Calculated properties

Cs$_{4}$KCuSb$_{2}$ (space group R-3m, no. 166); r²SCAN+rVV10 shifted to the HSE06 gap; calculated onset above band gap: 0.59 eV; onset of direct absorption at 10 per μm: 2.04 eV; direct absorption at 589 nm: 22 per μm; efficiency of an ideal solar cell 0.5 μm thick by direct absorption: 17.1 %
Cu$_{3}$Co$_{9}$O$_{16}$ (space group C222, no. 21); r²SCAN+U shifted to the HSE06 gap; calculated onset above band gap: 0.01 eV; onset of direct absorption at 10 per μm: 2.97 eV; direct absorption at 589 nm: 0.00 per μm; efficiency of an ideal solar cell 0.5 μm thick by direct absorption: 12.9 %
K$_{2}$CrWN$_{4}$ (space group P1, no. 1); r²SCAN shifted to the HSE06 gap; calculated onset above band gap: 0.31 eV; onset of direct absorption at 10 per μm: 2.23 eV; direct absorption at 589 nm: 6.1 per μm; efficiency of an ideal solar cell 0.5 μm thick by direct absorption: 20.0 %
KZnAsSe3 (space group P21/m); r²SCAN+rVV10 shifted to the HSE06 gap; calculated onset above band gap: 0.37 eV; onset of direct absorption at 10 per μm: 2.45 eV; direct absorption at 589 nm: 0.00 per μm; efficiency of an ideal solar cell 0.5 μm thick by direct absorption: 15.4 %
Tl₃Sm₂TmSe₆ (space group C2/m); r²SCAN+rVV10 shifted to the HSE06 gap (remark: 4f levels left out); calculated onset above band gap: 1.06 eV; onset of direct absorption at 10 per μm: 3.41 eV; direct absorption at 589 nm: 0.00 per μm; efficiency of an ideal solar cell 0.5 μm thick by direct absorption: 4.7 %
Li$_{5}$NpN$_{4}$ (space group Immm, no. 71); r²SCAN shifted to the HSE06 gap + SOC; calculated onset above band gap: 0.10 eV; onset of direct absorption at 10 per μm: 2.06 eV; direct absorption at 589 nm: 13 per μm; efficiency of an ideal solar cell 0.5 μm thick by direct absorption: 25.1 %
SnO (stannous oxide) (space group I4/m, no. 87); r²SCAN+rVV10 shifted to the HSE06 gap; calculated onset above band gap: 0.24 eV; onset of direct absorption at 10 per μm: 2.97 eV; direct absorption at 589 nm: 4.8 per μm; efficiency of an ideal solar cell 0.5 μm thick by direct absorption: 21.6 %
BaSr$_{2}$Te$_{3}$ (space group Immm, no. 71); r²SCAN+rVV10 shifted to the HSE06 gap; calculated onset above band gap: 0.54 eV; onset of direct absorption at 10 per μm: 3.18 eV; direct absorption at 589 nm: 0.00 per μm; efficiency of an ideal solar cell 0.5 μm thick by direct absorption: 4.4 %
Li3Ce2TiSe6 (space group C2/m); r²SCAN shifted to the HSE06 gap; calculated onset above band gap: 0.29 eV; onset of direct absorption at 10 per μm: 4.11 eV; direct absorption at 589 nm: 0.00 per μm; efficiency of an ideal solar cell 0.5 μm thick by direct absorption: 10.4 %
niobium trisulfide-I; r²SCAN+rVV10 shifted to the HSE06 gap; calculated onset above band gap: 0.31 eV; onset of direct absorption at 10 per μm: 2.46 eV; direct absorption at 589 nm: 2.8 per μm; efficiency of an ideal solar cell 0.5 μm thick by direct absorption: 23.1 %
KSnS$_{4}$ (space group P2$_{1}$/c, no. 14); r²SCAN+rVV10 shifted to the HSE06 gap; calculated onset above band gap: 0.24 eV; onset of direct absorption at 10 per μm: 3.20 eV; direct absorption at 589 nm: 0.00 per μm; efficiency of an ideal solar cell 0.5 μm thick by direct absorption: 11.2 %
RbTlSnBr$_{4}$ (space group I4mm, no. 107); r²SCAN+rVV10 shifted to the HSE06 gap; calculated onset above band gap: 0.01 eV; onset of direct absorption at 10 per μm: 2.19 eV; direct absorption at 589 nm: 9.8 per μm; efficiency of an ideal solar cell 0.5 μm thick by direct absorption: 31.8 %
Ga$_{2}$Se$_{2}$S (space group Cc, no. 9); r²SCAN shifted to the HSE06 gap; calculated onset above band gap: 0.14 eV; onset of direct absorption at 10 per μm: 3.33 eV; direct absorption at 589 nm: 0.82 per μm; efficiency of an ideal solar cell 0.5 μm thick by direct absorption: 17.6 %
C$_{16}$H$_{10}$N$_{2}$OS (space group P-1, no. 2); r²SCAN+rVV10 shifted to the HSE06 gap; calculated onset above band gap: 0.04 eV; onset of direct absorption at 10 per μm: 2.63 eV; direct absorption at 589 nm: 0.00 per μm; efficiency of an ideal solar cell 0.5 μm thick by direct absorption: 10.1 %
K2CoO3 (space group Cmcm); r²SCAN+U shifted to the HSE06 gap; calculated onset above band gap: 0.30 eV; onset of direct absorption at 10 per μm: 2.84 eV; direct absorption at 589 nm: 0.00 per μm; efficiency of an ideal solar cell 0.5 μm thick by direct absorption: 10.4 %
BiSeBr (bismuth selenobromide) (space group Pnma, no. 62); r²SCAN shifted to the HSE06 gap + SOC; calculated onset above band gap: 0.27 eV; onset of direct absorption at 10 per μm: 2.29 eV; direct absorption at 589 nm: 6.1 per μm; efficiency of an ideal solar cell 0.5 μm thick by direct absorption: 23.5 %